crystal	system	theory	result
the transition state of the gas-phase ligand exchange SiF4 + Al(CH3)2Cl → SiClF3 + Al(CH3)2F	singlet path, step 2 of 2	ωB97X-D3(BJ)	d(Al–F) for the bond formed by the reaction 1.71 Å; Mayer bond index of the Al-F bond that the reaction creates 0.85
intermediate formed when TiF4 undergoes gas-phase ligand exchange with Al(C2H5)3 to yield Ti(C2H5)F3 and Al(C2H5)2F	S = 0, new bonds formed and old bonds not yet broken	ωB97X-D3(BJ)	d(Al–F) for the bond formed by the reaction 1.76 Å; Mayer bond index of the Al-F bond that the reaction creates 0.65
transition state for the gas-phase abstraction reaction AlF3 + CH3 → AlF2 + CH3F	on the S = 1/2 spin surface	ωB97X-D3(BJ)	breaking Al–F bond length 1.80 Å; Al–F Mayer BO (bond being broken) 0.60; C-F distance (forming bond) 1.71 Å; Mayer bond order of the developing carbon–fluorine bond 0.40
post-reactive complex for GaF3 + Al(C2H5)3 → Ga(C2H5)F2 + Al(C2H5)2F (ligand exchange, gas phase)	spin multiplicity 1	ωB97X-D3(BJ)	d(Al–F) for the bond formed by the reaction 1.83 Å; Mayer bond index of the Al-F bond that the reaction creates 0.58
transition state for the gas-phase silylation reaction AlF3 + SiHCl3 → Al(SiCl3)F2 + HF	on the singlet potential energy surface	ωB97X-D3(BJ)	breaking Al–F bond length 1.92 Å; Al–F Mayer BO (bond being broken) 0.49; breaking H–Si bond length 2.13 Å; H–Si Mayer BO (bond being broken) 0.26; Al-Si distance (forming bond) 2.54 Å; Mayer bond order of the developing aluminum–silicon bond 0.51
association complex formed by MoOF4 and Al(CH3)3 in the gas phase before they exchange ligands to yield MoO(CH3)F3 and Al(CH3)2F	spin multiplicity 1	ωB97X-D3(BJ)	d(Al–F) for the bond formed by the reaction 2.15 Å; Mayer bond index of the Al-F bond that the reaction creates 0.17
product complex of the gas-phase ligand exchange WF6 + Al(N(CH3)2)3 → W(N(CH3)2)F5 + Al(N(CH3)2)2F	spin multiplicity 1	ωB97X-D3(BJ)	d(Al–F) for the bond formed by the reaction 1.79 Å; Mayer bond index of the Al-F bond that the reaction creates 0.62
reactant complex (RC) of the silylation AlF3(g) + SiH4(g) → Al(SiH3)F2(g) + HF(g)	spin multiplicity 1	ωB97X-D3(BJ)	length of the Al–F bond that is cleaved in the reaction 1.65 Å; Mayer bond order of the Al–F bond broken in the reaction 1.11; length of the H–Si bond that is cleaved in the reaction 1.52 Å; Mayer bond order of the H–Si bond broken in the reaction 0.71; d(Al–Si) for the bond formed by the reaction 2.95 Å; Mayer bond index of the Al-Si bond that the reaction creates 0.17
association complex formed by WF6 and AlI3 in the gas phase before they exchange ligands to yield WF5I and AlFI2	spin multiplicity 1	ωB97X-D3(BJ)	d(Al–F) for the bond formed by the reaction 2.00 Å; Mayer bond index of the Al-F bond that the reaction creates 0.33
post-reactive complex for WF6 + Al(CH3)3 → W(CH3)F5 + Al(CH3)2F (ligand exchange, gas phase)	spin multiplicity 1	ωB97X-D3(BJ)	d(Al–F) for the bond formed by the reaction 1.83 Å; Mayer bond index of the Al-F bond that the reaction creates 0.57